Computed values

Compound	Space group	Method	Remark	Result
LuNbSi	No. 129	PET-OMat-S (machine-learned potential)	-	C44 59.50 GPa; ν_VRH 0.379
Ge2S3Te	P3m1	DFT-HSE06	-	calculated band gap Eg 0.00 eV
BaGeInSi2	No. 44	optB88-vdW	-	mean density of states in a window of roughly ±0.2 eV centred on EF 0.352 states/eV per atom
3R-MoSe2	R3m	r²SCAN+D3(BJ)	-	lowest optical-branch frequency at the BZ center (negative for an imaginary mode) 170.8 1/cm
InLuN4Sc2	No. 139	PET-OMAD-S (machine-learned potential)	-	E_form -1.36 eV atom⁻¹
GaIrLa2Sb	No. 123	MACE-MPA-0 (machine-learned potential)	without LO-TO splitting	highest optical phonon frequency at Γ 303 1/cm
CrF6Ge	No. 148	r²SCAN-L	-	magnetic moment per atom 0.50 Bohr magnetons per atom
TiMo2Cu	F-43m	MACE-MPA-0 (machine-learned potential)	-	bulk modulus K 183 GPa